Calculated properties

[DFT (PBEsol)] Zn5SeTe4 [R3m], substitutional Au on the Zn site (AuZn) (site 1 of 5), site fraction 1/20: substitutional energy = 1.2 eV
[PBEsol0] In2Al3Ga3N2As6 [C2] (remark: doubtful: it includes the strain energy of another functional's geometry): E_mix (ref. InGa3NAs3 and InAl3NAs3, both Pmm2) = 6.283 meV/atom
[DFT (PBE)] La2NiS4 [I4/mmm], (100) surface, 4.7 Å film: nearest-neighbor distance averaged over all atoms = 2.505 Å, vertical distance between the film's topmost and bottommost nuclei = 2.850 Å, minimum interatomic distance = 2.135 Å
[DFT (r2SCAN)] lanthanum copper oxysulfide(100) surface [P4/nmm], t_film = 7.9 Å: nearest-neighbor distance averaged over all atoms = 2.266 Å, vertical distance between the film's topmost and bottommost nuclei = 6.147 Å, minimum interatomic distance = 2.241 Å
[DFT (PBE)] Ca2SrPBi(110) surface [P4/mmm], t_film = 9.2 Å: valence band maximum below the vacuum level = 3.6 eV
[DFT (PBE)] C49 TiSi2 [Cmcm], W substituting for Ti, 1 in 10: DOS near EF (about ±0.4 eV) = 0.335 states/eV per atom
[DFT (PBE)] argutite (germanium(IV) oxide), (100) face, t_film = 8.9 Å: electron affinity χ = 6.5 eV
[DFT (r2SCAN)] NbTiC2 [R-3m], substitutional P on the C site (PC), site fraction 1/14: substitutional energy = 1.3 eV
[PBE+D3(BJ)] TiZrSn2S8 [P2/m]: E_f = -1.0 eV atom⁻¹
[DFT (r2SCAN)] Cr4O4Br3Cl, freestanding sheet (remark: doubtful): electron affinity χ = 4.6 eV
[DFT (PBEsol)] zinc-blende InP [F-43m], neutral In interstitial, 32-atom cell: largest atomic shift in the host crystal = 0.133 Å
[SevenNet-l3i5 (machine-learned potential)] InScO3 [R-3]: Hill shear modulus = 65.38 GPa, modulus of elasticity (Hill average) = 172.6 GPa, c11 = 267.8 GPa, c12 = 137.7 GPa, c13 = 107.5 GPa, c33 = 215.7 GPa
[DFT (r2SCAN)] Sb2Se2Te, neutral Sb vacancy (VSb) (next to 6 Se) in a sheet, -1.5% in-plane biaxial strain, 35-atom supercell (remark: doubtful): work function = 5.7 eV
[DFT (r2SCAN)] MoWN [I-4m2], neutral N vacancy (VN) (next to 2 Mo and 4 W), 30-atom supercell: DOS near EF (about ±0.4 eV) = 0.544 states/eV per atom
[DFT (PBE)] ilmenite-type lithium metatantalate(0001) surface [R-3], t_film = 19.3 Å: electron affinity χ = 2.2 eV
[DFT (PBEsol)] Sb2Te3 [Immm], (100) surface, 4.3 Å film: γ_surf = 0.3 J/m²